At the ωB97X-D3(BJ) level, gaseous Sb(SiMe3)Cl2 (name: dichloro(trimethylsilyl)antimony) shows a Hirshfeld charge of the antimony atom of 0.29 e, a Hirshfeld charge on the trimethylsilyl ligand of 0.09 e and a charge on each chlorine atom by Hirshfeld partitioning of -0.19 e.